LDA gives LiScIr4O8 (F-43m) an electron effective mass of 0.96 m_0.
PBE+D3(BJ) predicts that In3GaSe2S2 (P3m1) has an electron effective mass of 0.11 m_0.
GGA-PBEsol gives BAlN2 (P-4m2) an electron effective mass of 0.43 m_0.
PBEsol+D3 predicts that MgS (magnesium sulfide) (P63mc) (uniaxial strain ∥ [1-100]: -1.5%) has an electron effective mass of 0.25 m_0.
GGA-PBEsol gives Cs2SnGeBr6 (P4/m) (remark: doubtful: the gap is so narrow that the bands may be inverted) an electron effective mass of 0.06 m_0.
GGA-PBEsol gives Ba3ZrTi2O9 (Pmm2) (uniaxial strain ∥ [001]: +1%) an electron effective mass of 0.71 m_0.
LDA predicts that GeSi11 (Pmm2) (+1% uniaxial strain along [010]) has an electron effective mass of 0.26 m_0.
GGA-PBEsol gives Ba2BiNbO6 (Amm2) (remark: doubtful) an electron effective mass of 4.00 m_0.